{"formula": "chlorine interstitial defect in amorphous In-Ga-Zn oxide of metal composition In:Ga:Zn = 1:1:4", "case": "per-site values, averaged", "xc": "DD-PBE0 + transition-state theory with r2SCAN prefactors", "remark": "a learned potential made the glass; not checked against measurements; a lower hop is often missed; one hop doesn't show how mobile it is", "lg of the lowest-barrier Cl migration-hop rate in s⁻¹, charge -1, at 100 °C": -8.8, "lg of the lowest-barrier Cl migration-hop rate in s⁻¹, charge -1, at 250 °C": -2.8, "lg of the lowest-barrier Cl migration-hop rate in s⁻¹, charge -1, at 400 °C": 0.5}
{"formula": "an O vacancy in amorphous In-Ga-Zn oxide (In:Ga:Zn = 1:3:2)", "case": "mean over sites", "xc": "DD-PBE0 + transition-state theory with r2SCAN prefactors", "remark": "a learned potential made the glass; not checked against measurements; in r2SCAN it would probably ionise first at some sites; a larger cell would probably lower r2SCAN's barrier at some sites", "log₁₀ Γ_v (Γ_v in s⁻¹), minimum-barrier vacancy hop, charge 0, T = 100 °C": -5.7, "log₁₀ Γ_v (Γ_v in s⁻¹), minimum-barrier vacancy hop, charge 0, T = 250 °C": -0.2, "log₁₀ Γ_v (Γ_v in s⁻¹), minimum-barrier vacancy hop, charge 0, T = 400 °C": 2.9}